YNi4Sn6 (space group I-42m) was studied in r2SCAN+SOC, where its electronic DOS in a window of about ±0.4 eV centered on the Fermi energy equals 0.523 states/eV per atom.
Within GGA-PBEsol, substitutional palladium on the nickel site (next to 6 Al and 6 Ni) in Ni5Al3 (space group Cmmm) (1 of 20 replaced) is found to have an electronic DOS in a window of about ±0.4 eV centered on the Fermi energy of 0.446 states/eV per atom.
A neutral germanium vacancy in MgNi9Ge2 (space group P4/mmm) (supercell of 48 atoms) was studied in r²SCAN, where its electronic DOS in a window of about ±0.4 eV centered on the Fermi energy equals 0.669 states/eV per atom, its spin polarization ratio near the Fermi energy equals -47.05 %, its total spin magnetic moment of the cell equals 11.64 Bohr magnetons and its maximum local spin moment equals 0.529 Bohr magnetons.
Within r²SCAN, Sc substituting for Hf in HfRhCuAl (space group F-43m) (1 in 8) is found to have an electronic DOS in a window of about ±0.4 eV centered on the Fermi energy of 0.531 states/eV per atom.